Calculated properties

PET-OMat-S (machine-learned potential) predicts that MgScPt (Cmcm, No. 63) (-3% isotropic strain within the (001) plane) has a cell volume per atom of 18.4 Å³/atom.